We ran PBE+D3 on a substitutional silicon impurity at the gallium site (next to 1 As and 3 P) in InGa2PAs2 in P3m1 (25% Si) (remark: doubtful) and found that its total magnetization of the cell is 0.097 μB and its maximum local spin moment is 0.061 μB.
We ran r2SCAN+rVV10 on a neutral vacant zinc site (site 1 of 3) in ordered Mg0.125Cd0.375Zn0.5O in Cm (32-atom cell) and found that its total magnetization of the cell is 1.927 μB and its maximum local spin moment is 0.371 μB.